Simulation summary

## adsorbate-free Mo (110) facet, C atom (bonded to 3 H and C; C-C 1.52 Å) of intact adsorbed Hf(OEt)4, adsorption density 0.65 nm⁻²
r2SCAN ΔSCF on r2SCAN+rVV10 geometries results
remark: not checked against measurements; a charge-transfer final state, so the main line may lie higher
core-level C 1s binding-energy shift (relative to C bonded to 3 H and C in gaseous Hf(OEt)4, 1.52 Å from its heavy neighbour, after adding the adsorbate-free surface's work function): -0.92 eV
final-state (screening) part of the C 1s shift (relative to C bonded to 3 H and C in gaseous Hf(OEt)4, 1.52 Å from its heavy neighbour, after adding the adsorbate-free surface's work function): -1.72 eV

## clean MgO(100) surface, C atom (in CH3; bonded to 3 H, and to Mg of the surface) of the adsorbed product of the step AlMe3 → AlMe2* + Me*, adsorption density 0.71 nm⁻²
PBEsol ΔSCF on r2SCAN+rVV10 geometries results
remark: not checked against measurements; the product may have lower forms
ΔE<sub>B</sub>(C 1s) relative to gaseous Me3Al (reference C bound to 3 H and Al): -3.48 eV

## adsorbate-free W (110) facet, C atom (bonded to H and 2 C, and to 3 W of the surface) of intact adsorbed (benzene)(1,3-cyclohexadiene)ruthenium, adsorption density 0.88 nm⁻²
PBEsol ΔSCF on r2SCAN+rVV10 geometries results
remark: not checked against measurements; partly dissociated, with a bond stretched by over 18%
core-level C 1s binding-energy shift (relative to C bonded to H, 2 C and Ru in gaseous Ru(C6H6)(chd), a mean over 6 such atoms, after adding the adsorbate-free surface's work function): -0.60 eV

## a-Ta<sub>2</sub>O<sub>5</sub> functionalized with OH at 4.7 groups/nm², C atom (in C4H12HfN2; bonded to 3 H and N; one of 4 alike) of the adsorbed product of the step O-H* + O-Hf(NMe2)3* → (O)2Hf(NMe2)2* + HNMe2 (earlier: Hf(NMe2)4 binds at O-H and loses NMe2 as HNMe2), adsorption density 0.79 nm⁻²
r2SCAN ΔSCF on r2SCAN+rVV10 geometries results
remark: not checked against measurements; one small patch, and a learned potential made the glass; the surface is metastable, as it has a lower form; the product may have lower forms
core-level C 1s binding-energy shift relative to C bonded to 3 H and N in gaseous Hf(NMe2)4, a mean over 8 such atoms: -0.38 eV
initial-state term of the C 1s BE shift, ref. C bonded to 3 H and N in gaseous Hf(NMe2)4 (average of 8 such atoms): 0.34 eV
ΔE<sub>FS</sub> for C 1s relative to C bonded to 3 H and N in gaseous Hf(NMe2)4, mean of 8 such atoms: -0.72 eV